Calculated properties

According to r2SCAN meta-GGA, 3C-SiC (F-43m) with N on 3.12% of the C sites (1.5×10²¹ cm⁻³) (periodic array of neutral dopants, at the undoped r2SCAN lattice) (remark: not checked against measurements) has a spin-orbit-induced change in the band-filling energy E_F − E_c of the undoped host at equivalent rigid-band electron doping of 0.000 eV.

According to rev-vdW-DF2, the reaction NH* → H* + N* on Si-terminated TaSi2(10-12) (remark: not checked against measurements; the surface itself rearranges) has a ΔE_r (each adsorbed species calculated separately) of 0.22 eV.

According to transition-state theory on rev-vdW-DF2//r2SCAN+rVV10 (no better than guessing on published processes), the initial uptake of HfCl4 after the inhibitor acetic acid (100 Pa; a layer with a one-molecule gap in each cell wherever it stays, which leaves SiOCH with none) on bare Cu(111) versus methylated amorphous SiO2 (a model of SiOCH), with 2.8 Si-CH3 and 1.4 OH per nm² (precursor at 10 Pa) (remark: this method missed its lab check on sticking probabilities; first steps on ideal surfaces, not a film's selectivity; one patch of a glass that a learned potential made; the limits are for a further step that takes 1 s or no time; the slab may have a lower form; this approach missed its lab check on selectivity; uptake on Cu(111) is rough) has a minimum log10 ratio of the uptake rate on Cu(111) to that on SiOCH at 350 °C of -8.7 and an upper limit of log10 of the uptake rate on Cu(111) over that on SiOCH at 350 °C of 2.3.

According to B2GP-PLYP-D3(BJ)//ωB97X-D3(BJ), dissociative electron capture by gaseous GeFBr₃ to give GeBr₃⁻ and atomic fluorine (remark: not checked against measurements) has a 0 K thermochemical threshold energy of 1.13 eV.